DFT results

HSE06 ΔSCF on r2SCAN+rVV10 geometries predicts that an N atom (in C8H24N4Ta; bonded to 2 C and Ta, and to Hf of the surface; one of 2 alike) of the adsorbed product of the step O-H* + Ta(NMe2)5 → O-Ta(NMe2)4* + HNMe2 on hydroxylated monoclinic HfO2(001) surface (7.6 bridging OH/nm²) (adsorbed at an areal density of 0.95/nm²) (remark: not checked against measurements; the product may have lower forms) has a N 1s core-level shift vs. N bonded to 2 C and Ta in gas-phase Ta(NMe2)5, averaged over 5 such atoms of -0.04 eV. r2SCAN ΔSCF on r2SCAN+rVV10 geometries predicts that an N atom (bonded to 3 C, and to W of the surface) of intact adsorbed NEt3 on bare (110)-oriented tungsten surface (adsorbed at an areal density of 0.88/nm²) (remark: not checked against measurements) has a core-level N 1s binding-energy shift (relative to N bonded to 3 C in gaseous NEt3, after adding the adsorbate-free surface's work function) of 0.79 eV, an initial-state part of the N 1s shift (relative to N bonded to 3 C in gaseous NEt3, after adding the adsorbate-free surface's work function) of 3.24 eV and a final-state (screening) part of the N 1s shift (relative to N bonded to 3 C in gaseous NEt3, after adding the adsorbate-free surface's work function) of -2.45 eV. HSE06 ΔSCF on r2SCAN+rVV10 geometries gives an N atom (in C7H11NZr; bonded to 2 C and Zr; accepting an H bond from O) of the adsorbed product of the step O-Zr(C5H5)(NMe2)2* + H → O-Zr(C5H5)(NMe2)* + HNMe2 (earlier: ZrCp(NMe2)3 binds at O-H and loses NMe2 as HNMe2) on (101)-oriented α-cristobalite SiO2 with a single-silanol surface concentration of 4.9 × 10¹⁴ cm⁻² (adsorbed at an areal density of 0.61/nm²) (remark: not checked against measurements; the product may have lower forms) a N 1s core-level shift (CLS) vs. gas-phase CpZr(NMe2)3 N bonded to 2 C and Zr, mean of 3 alike atoms of 0.13 eV. r2SCAN ΔSCF on r2SCAN+rVV10 geometries gives an N atom (bonded to 2 C, and to Al of the surface) of intact adsorbed pyridine on pristine am-Al2O3 surface (adsorbed at an areal density of 0.90/nm²) (remark: not checked against measurements; one small patch, and a learned potential made the glass; a bond of the surface opens; less sure, as electrons probably drifted into a level that the hole pulls down) a N 1s core-level shift vs. N bonded to 2 C in gas-phase pyridine of 2.17 eV and a final-state (screening) part of the N 1s shift (relative to N bonded to 2 C in gaseous pyridine) of -1.19 eV.